DFT results

| Formula | experiment | Functional | Remark | Result |
|---|---|---|---|---|
| cubic PbSe(110)/pyrochlore Ca₂Ta₂O₇(110) | - | r2SCAN+rVV10 with HSE06 band edges | - | valence offset (film less substrate) 2.81 eV; conduction offset (film less substrate) -0.587 eV |
| film of Ir(001) on Bi₂O₃(1̄01) (bismite structure) | - | r2SCAN+rVV10 | this method failed a lab check: a work of adhesion's change between two substrates | work of separation 1.60 J/m²; work of adhesion (at most twice the metal's surface energy) 1.60 J/m²; contact angle 123 degrees |
| fcc Al(100)/sulvanite-type Cu₃VSe₄(100) | - | r2SCAN+rVV10 with HSE06 band edges | this method failed a lab check: a barrier's change between two metals on one substrate | electron barrier 0.522 eV; hole barrier 1.18 eV |
| orthorhombic PtSi(100)/Ruddlesden-Popper Ba₂ZrS₄(001), fit 2 | - | r2SCAN+rVV10 with HSE06 band edges | this method failed a lab check: a barrier's change between two metals on one substrate | electron barrier -0.510 eV; hole barrier 1.87 eV |
| rhombohedral ScAlCO(112̄0)/tetragonal NiF₂(100) interface | - | r2SCAN+rVV10 | - | work of separation 2.84 J/m²; shortest distance across 1.76 Å; interface dipole -2.28 eV |
| L12 Ni₃Si(100)/Ruddlesden-Popper Ca₃Ti₂O₇(100) | - | r2SCAN+rVV10 with HSE06 band edges | this method failed a lab check: a barrier's change between two metals on one substrate | electron barrier 0.841 eV; hole barrier 3.19 eV |
| spinel ZnGa₂O₄ | bulk modulus = 233 GPa (spinel) | r2SCAN | - | bulk modulus 197 GPa |
| Zr₃InC₂ MAX phase | - | r2SCAN | - | formation energy -0.9 eV per atom |